Simulation summary

An O atom (bonded to 2 In, 1 Ga and 1 Zn at 1.92 to 2.31 Å) in low-density amorphous structure of InGaZnO4 at 5.53 grams per cubic centimetre (quenched structure 2, no defects) was studied in r2SCAN with semicore states (remark: such values missed their lab check; a learned potential made the glass), where its nuclear quadrupole coupling constant C_Q of ¹⁷O equals 4.06 MHz.